{"compound": "otherwise Cl-covered Si(001) with a (2×1) reconstruction", "system": "reaction GeH4(g) → GeH3* + H* (dissociative adsorption) at the two atoms of one dimer (bare Si and bare Si), 2.36 nm² cell", "method": "HSE06-D3(BJ)//r2SCAN+rVV10 with a ωB97M-V cluster correction", "remark": "not checked against measurements", "binding energy before reaction (negative if bound) [eV]": -0.67, "ΔE_rxn from the separated reactants to the product [eV]": -2.61}